Simulation summary

We ran rev-vdW-DF2//r2SCAN+rVV10 on the reaction H2 → H* + H* (dissociative adsorption) on m-HfO2(-111) surface, adsorbate-free (1.31 nm² cell) (remark: r2SCAN+rVV10 missed its lab check on barriers) and found that its activation barrier (from the adsorbed state) is 0.71 eV, its transition-state energy (relative to the separated reactants) is 0.55 eV, its reverse barrier is 0.23 eV and its overall barrier (largest rise from any state to a later one) is 0.71 eV.
When the etch step (*O)3Si(OH) + H2O(g) + H2O(g) → (*O)2Si(OH)2 + *OH + H2O(g) (H2O breaking the Si-O back bond, with a second H2O as the proton's relay) on a-SiO2 with a free-OH surface coverage of 1.4 groups/nm² (at the Si that starts bonded to O at 1.62, O at 1.64, O at 1.64 and O at 1.66 Å, whose 1.66 Å bond breaks, 1.45 nm² cell) is calculated with HSE06-D3(BJ)//r2SCAN+rVV10 with a ωB97M-V cluster correction (remark: r2SCAN+rVV10 missed its lab check on barriers; a higher saddle may lie on the way; one patch of a glass that a learned potential made; one site of one small amorphous model; the barrier may be largely the molecule's release from another site; the surface is metastable, as it has a lower form), the activation barrier (from the adsorbed state) is 1.51 eV, the transition-state energy (relative to the separated reactants) is -0.30 eV and the reverse barrier (from the adsorbed products) is 2.00 eV.
When the reaction O-H* + O-Ti(OH)3* → (O)2Ti(OH)2* + H2O (condensation; following O-H* + TiCl4 → O-TiCl3* + HCl and then O-TiCl3* + H2O → O-TiCl2(OH)* + HCl and then O-TiCl2(OH)* + H2O → O-TiCl(OH)2* + HCl and then O-TiCl(OH)2* + H2O → O-Ti(OH)3* + HCl; the grafted Ti is bonded to two O of the surface) on hydroxylated anatase TiO2(001), with 4.7 terminal OH per nm² (1.28 nm² cell) is calculated with r2SCAN+rVV10 (remark: not checked against measurements), the activation barrier is 0.41 eV and the reverse barrier (from the adsorbed products) is 0.08 eV.
When the reaction Si-H* + Cu(acac)2 → Si-Cu(acac)* + Hacac (ligand exchange on a hydrogen-ended surface) on H-covered Si(100)-(2×1) at 1 ML (one H per dimer atom) (1.18 nm² cell) is calculated with r2SCAN+rVV10 (remark: not checked against measurements; crowded by its periodic images), the activation barrier (from the adsorbed state) is 1.24 eV, the transition-state energy (relative to the separated reactants) is 0.56 eV, the reverse barrier (from the adsorbed products) is 0.87 eV and the overall barrier (largest rise from any state to a later one, desorption included) is 1.24 eV.
When the reaction Si-O + H2 → Si-H + H-O of one molecule with one Si-O bond in a-Al2SiO5 (at the bond with the lowest transition state found) is calculated with r2SCAN on r2SCAN+rVV10 geometries (remark: barely checked against measurements; a learned potential made the glass; probably about 0.2 eV too low, to judge by coupled cluster on molecules; the search is unsure in glasses with a metal; the attacked bond doesn't fully break), the activation barrier (from the molecule's lowest state beside the bond) is 1.38 eV.
We ran HSE06-D3(BJ)//r2SCAN+rVV10 on the reaction F* + H* → HF(g) (recombinative desorption) at the two atoms of one dimer (Ge-F and Sn-H) on otherwise Cl-passivated Ge(001)-2×1 surface (2.56 nm² cell) (remark: r2SCAN+rVV10 missed its lab check on barriers) and found that its activation barrier is 1.67 eV and its reverse barrier (from the adsorbed products) is 1.20 eV.
When the reaction Ga-N-H* + BCl3 → Ga-N-BCl2* + HCl (next cycle's ligand exchange; following N-H* + GaMe3 → N-GaMe2* + CH4 and then N-GaMe2* + NH3 → N-GaMe(NH2)* + CH4 and then N-GaMe(NH2)* + NH3 → N-Ga(NH2)2* + CH4; the grafted Ga is bonded to one N and one NH2 of the surface) on β-Si3N4(0001) with 6.0 NH2 and 6.0 NH per nm² (1.50 nm² cell) is calculated with r2SCAN+rVV10 (remark: this method missed its lab check on barriers), the activation barrier (from the adsorbed state) is 0.89 eV, the transition-state energy (relative to the separated reactants) is -1.33 eV, the reverse barrier (from the adsorbed products) is 0.05 eV and the overall barrier (largest rise from any state to a later one, desorption included) is 1.51 eV.
When the reaction NH2N(CH3)2(g) → NH2* + N(CH3)2* (dissociative adsorption; NH2 goes to the As atom and N(CH3)2 to the Ga atom) at two bonded surface atoms (bare Ga and bare As) on clean (110) surface of GaAs (1.35 nm² cell) is calculated with RPBE//r2SCAN+rVV10 (remark: r2SCAN+rVV10 missed its lab check on barriers; a spin crossing wasn't calculated), the activation barrier (from the adsorbed state) is 1.63 eV, the transition-state energy (relative to the separated reactants) is 1.11 eV and the reverse barrier is 1.18 eV.
We ran r2SCAN+rVV10 on the etch step HBr(g) → Br (on 3 Ni) + H (on 3 Ni) (HBr breaking its H-Br bond) on clean Ni(111) surface (0.83 nm² cell) (remark: not checked against measurements; no saddle was found) and found that its activation barrier (from the start of the path) is 0.00 eV.
We ran RPBE//r2SCAN+rVV10 on the reaction In(CH3)2* → InCH3* + CH3* (decomposition of an adsorbed fragment; the group's CH3 moves to a surface In atom that is bonded to its site, and its In atom bonds to a surface In atom that is bonded to its site) at two bonded surface atoms (In-CH3 and P-In(CH3)2) on otherwise bare InP(110) (1.47 nm² cell) (remark: r2SCAN+rVV10 missed its lab check on barriers; the surface rearranged as it relaxed) and found that its activation barrier (from the start of the path) is 0.58 eV and its reverse barrier is 0.38 eV.
When the ligand transfer F* + SnCl4 → Cl* + SnFCl3, which hands Cl to the added Al atom (originally bonded to 5 F) on α-AlF3(01-12) plus one AlF3 unit (1.92 nm² cell) is calculated with ωB97M-V//r2SCAN+rVV10 (remark: r2SCAN+rVV10 missed its lab check on barriers; a lower path may exist), the activation barrier (from the adsorbed state) is 1.87 eV, the transition-state energy (relative to the separated reactants) is 0.46 eV, the reverse barrier (from the adsorbed products) is 1.78 eV and the overall barrier (largest rise from any state to a later one, desorption included) is 2.05 eV.
We ran RPBE//r2SCAN+rVV10 on the reaction F* + SiMe3* → SiMe3F (ligand's removal by a reducing agent's fragment; following SiMe3F → SiMe3* + F*; the grafted Si is bonded to three Cu of the surface) on Cu(111) clean surface (0.88 nm² cell) (remark: not checked against measurements) and found that its activation barrier is 0.62 eV and its reverse barrier (from the adsorbed products) is 2.19 eV.
When the reaction Ga(CH3)2* → GaCH3* + CH3* (decomposition of an adsorbed fragment; the group's CH3 moves to a surface Ge atom that is three or more bonds from its site, and its Ga atom bonds to a surface Ge atom that is bonded to its site) at neighbouring atoms of two dimers in one row (Ge-Ga(CH3)2 and Ge-CH3) on Ge(001)-(2×1) with no spectator adsorbates around the reaction site (2.56 nm² cell) is calculated with r2SCAN+rVV10 (remark: this method missed its lab check on barriers; a lower path may exist; the surface rearranged as it relaxed), the activation barrier is 0.61 eV and the reverse barrier is 0.99 eV.
When the ligand transfer F* + SiCl3(CH3) → Cl* + SiFCl2(CH3), which hands Cl to a top Al atom (originally bonded to 2 O and 2 F) on fluorinated α-Al2O3(0001), θ(F) = 10.2 nm⁻² (1.37 nm² cell) is calculated with r2SCAN+rVV10 (remark: this method missed its lab check on barriers; the barrier may be largely the molecule's release from another site; the starting site has a lower form), the activation barrier (from the adsorbed state) is 0.59 eV, the transition-state energy (relative to the separated reactants) is 0.05 eV and the reverse barrier (from the adsorbed products) is 0.62 eV.
When the reaction CoCp(CO)2 → Co(C5H5)(CO)* + CO* (dissociative adsorption) on Al(111) clean surface (1.10 nm² cell) is calculated with rev-vdW-DF2//r2SCAN+rVV10 (remark: r2SCAN+rVV10 missed its lab check on barriers; a higher saddle may lie on the way), the activation barrier (from the adsorbed state) is 1.04 eV, the transition-state energy (relative to the separated reactants) is -0.38 eV and the reverse barrier is 0.27 eV.
When the ligand transfer F* + TiCl4 → Cl* + TiFCl3, which hands Cl to a top Hf atom (originally bonded to 6 F; already with 2 Cl in place of as many F) on HfF4(100) facet (1.52 nm² cell) is calculated with rev-vdW-DF2//r2SCAN+rVV10 (remark: r2SCAN+rVV10 missed its lab check on barriers; a higher saddle may lie on the way; other bonds change too; the barrier may be largely the molecule's release from another site; the saddle may be that of another motion), the activation barrier (from the adsorbed state) is 0.60 eV, the transition-state energy (relative to the separated reactants) is 0.09 eV, the reverse barrier (from the adsorbed products) is 0.26 eV and the overall barrier (largest rise from any state to a later one, desorption included) is 1.20 eV.
When the reaction O-Zr(C5H5)(NMe2)2* + H2O → O-Zr(C5H5)(NMe2)(OH)* + HNMe2 (co-reactant's ligand exchange; following O-H* + ZrCp(NMe2)3 → O-Zr(C5H5)(NMe2)2* + HNMe2; the grafted Zr is bonded to one O and one OH of the surface) on hydroxylated hexagonal La2O3(0001) with a surface OH concentration of 10.0 × 10¹⁴ cm⁻² (1.20 nm² cell) is calculated with ωB97M-V//r2SCAN+rVV10 (remark: r2SCAN+rVV10 missed its lab check on barriers; the barrier may be largely the molecule's release from another site), the activation barrier (from the adsorbed state) is 0.47 eV, the transition-state energy (relative to the separated reactants) is -0.31 eV and the reverse barrier (from the adsorbed products) is 0.83 eV.
We ran r2SCAN+rVV10 on the reaction Si-Si + HCl → Si-Cl + H-Si of one molecule with one Si-Si bond in amorphous SiO_x (x = 1.75) in a supercell of composition Si40O70 (at the bond with the lowest transition state found) (remark: barely checked against measurements; the glass is a bond-switching model; probably about 0.2 eV too low, to judge by coupled cluster on molecules) and found that its activation barrier (from the molecule's lowest state beside the bond) is 1.41 eV.
When the reaction AlCl2* → AlCl* + Cl* (decomposition of an adsorbed fragment; the group's Cl moves to a surface Si atom that is two bonds from its site, and its Al atom bonds to a surface Si atom that is bonded to its site) at the two atoms of one dimer (Si-AlCl2 and Si-Cl) on otherwise clean Si0.5Ge0.5(001)-2×1, strained to the lattice of Si (−2.0%) (2.36 nm² cell) is calculated with RPBE//r2SCAN+rVV10 (remark: r2SCAN+rVV10 missed its lab check on barriers; one random arrangement of the alloy; the surface rearranged as it relaxed), the activation barrier is 0.03 eV and the reverse barrier is 0.00 eV.
We ran RPBE//r2SCAN+rVV10 on the reaction O-H* + AlEt3 → O-AlEt2* + C2H6 (first ligand exchange) on hydroxylated monoclinic ZrO2(-111), with 4.5 bridging OH per nm² (1.33 nm² cell) (remark: r2SCAN+rVV10 missed its lab check on barriers) and found that its activation barrier (from the adsorbed state) is 0.80 eV, its transition-state energy (relative to the separated reactants) is 0.40 eV and its reverse barrier (from the adsorbed products) is 2.37 eV.
When the ligand transfer F* + B(NMe2)3 → NMe2* + BF(NMe2)2, which hands NMe2 to a top Li atom (originally bonded to 5 F) on LiF(100) (1.18 nm² cell) is calculated with rev-vdW-DF2//r2SCAN+rVV10 (remark: r2SCAN+rVV10 missed its lab check on barriers; a lower path may exist; a surface atom is also pulled from its site; the saddle may be that of another motion), the activation barrier (from the adsorbed state) is 2.83 eV, the transition-state energy (relative to the separated reactants) is 2.40 eV and the reverse barrier (from the adsorbed products) is 0.10 eV.
When the ligand transfer F* + BCl3 → Cl* + BFCl2, which hands Cl to a top Al atom (originally bonded to 3 N and 3 F) on AlN(0001), with three F for every four top Al atoms (1.33 nm² cell) is calculated with RPBE//r2SCAN+rVV10 (remark: r2SCAN+rVV10 missed its lab check on barriers; a higher saddle may lie on the way; the polar slab has an unscreened field), the activation barrier (from the adsorbed state) is 0.61 eV, the transition-state energy (relative to the separated reactants) is -0.10 eV and the reverse barrier (from the adsorbed products) is 0.58 eV.
We ran RPBE//r2SCAN+rVV10 on the ligand transfer F* + SiCl4 → Cl* + SiFCl3, which hands Cl to a top In atom (originally bonded to 3 O and 3 F) on fluorinated (111) facet of bixbyite In2O3 carrying 3.4 F per square nanometre (1.78 nm² cell) (remark: r2SCAN+rVV10 missed its lab check on barriers; the reagent may bind far more strongly at the surface's O) and found that its activation barrier (from the adsorbed state) is 1.32 eV and its overall barrier (largest rise from any state to a later one, desorption included) is 1.68 eV.
We ran RPBE//r2SCAN+rVV10 on the reaction Co(C5H5)(CO)* → Co(C5H5)* + CO* (further dissociation; following CoCp(CO)2 → Co(C5H5)(CO)* + CO*; the grafted Co is bonded to four Co of the surface) on Co(0001) clean surface (0.84 nm² cell) (remark: not checked against measurements) and found that its activation barrier is 0.21 eV and its reverse barrier (from an intermediate) is 0.34 eV.
When the reaction Si-CH3 + CH3OH → Si-OCH3 + CH4 of one molecule with one Si-CH3 bond in a-SiC:H with 42 at.% H (modeled as Si40C44H60) (at the bond with the lowest transition state found) is calculated with PBE0-D3(BJ) on r2SCAN+rVV10 geometries (remark: barely checked against measurements; the glass is a bond-switching model; probably about 0.2 eV too low, to judge by coupled cluster on molecules), the activation barrier (from the molecule's lowest state beside the bond) is 1.59 eV.
When the ligand transfer F* + CH3COCl → Cl* + CH3COF, which hands Cl to a top Zn atom (originally bonded to 4 F and 1 O) on fluorinated wurtzite ZnO (10-10) surface with an F coverage of 11.9 nm⁻² (1.34 nm² cell) is calculated with RPBE//r2SCAN+rVV10 (remark: r2SCAN+rVV10 missed its lab check on barriers; a higher saddle may lie on the way; other bonds change too; the barrier may be largely the molecule's release from another site; the surface is metastable, as it has a lower form), the activation barrier (from the adsorbed state) is 1.16 eV.
When the reaction NH2* → NH* + H* (decomposition of an adsorbed fragment; the group's H moves to a surface N atom that is three or more bonds from its site, and its N atom bonds to a surface In atom that is two bonds from its site) at two bonded surface atoms (In-NH2 and N-H) on otherwise clean InN(11-20) (1.40 nm² cell) is calculated with RPBE//r2SCAN+rVV10 (remark: r2SCAN+rVV10 missed its lab check on barriers), the activation barrier is 1.12 eV and the reverse barrier is 0.26 eV.
We ran r2SCAN+rVV10 on the ligand transfer F* + SnCl4 → Cl* + SnFCl3, which hands Cl to a top In atom (originally bonded to 6 F) on InF3(01-12) facet (1.17 nm² cell) (remark: this method missed its lab check on barriers; a higher saddle may lie on the way; a lower path may exist; the barrier may be largely the molecule's release from another site; the saddle may be that of another motion) and found that its activation barrier (from the adsorbed state) is 1.19 eV, its transition-state energy (relative to the separated reactants) is -0.46 eV and its reverse barrier (from an intermediate) is 0.56 eV.
When the reaction O-H* + Si(OEt)4 → O-Si(OEt)3* + EtOH (first ligand exchange) on a-InGaZnO4 with 6.9 OH/nm² (1.16 nm² cell) is calculated with RPBE//r2SCAN+rVV10 (remark: r2SCAN+rVV10 missed its lab check on barriers; a more strongly bound state lies off this path; one patch of a glass that a learned potential made), the activation barrier (largest rise from a minimum to a saddle) is 1.21 eV.
We ran rev-vdW-DF2//r2SCAN+rVV10 on the reaction C5H5* → C5H4* + H* (ligand's decomposition on a metal; following CpH → C5H5* + H) on bare W(110) (1.13 nm² cell) and found that its activation barrier is 0.91 eV and its reverse barrier is 0.95 eV.
When the reaction SH* → S* + H* (decomposition of an adsorbed fragment; the group's H moves to a surface As atom that is three or more bonds from its site, and its S atom bonds to a surface In atom that is two bonds from its site) at two bonded surface atoms (In-SH and As-H) on otherwise clean InAs(110) (1.57 nm² cell) is calculated with ωB97M-V//r2SCAN+rVV10 (remark: r2SCAN+rVV10 missed its lab check on barriers), the activation barrier is 1.22 eV and the reverse barrier (largest rise from a minimum to a saddle) is 0.08 eV.
We ran r2SCAN+rVV10 on the reaction Si-Si + CH3OH → Si-OCH3 + H-Si of one molecule with one Si-Si bond in amorphous H12Si108 (a-Si:H, 10 at.% H) (at one 2.47 Å bond picked for a low transition state, with the attacked Si bonded to 4 Si, and the leaving Si to 4 Si at angles of 102°, 104° and 135° to the bond) (remark: barely checked against measurements; a learned potential made the glass; other bonds change too; probably about 0.2 eV too low, to judge by coupled cluster on molecules; the highest of 3 saddles; includes the molecule's move from another atom, where it may react more easily) and found that its activation barrier (from the molecule's lowest state beside the bond) is 0.96 eV.